Simulation summary

- InGa₄NAs₄(112̄0) surface in #160, 7.8 Å thick film: optB86b-vdW ionization potential (IP) 5.23 eV
- Hg₂ZnSTe₂(112̄0) surface in #156, 6.5 Å thick film: HSE ionization potential (IP) 5.77 eV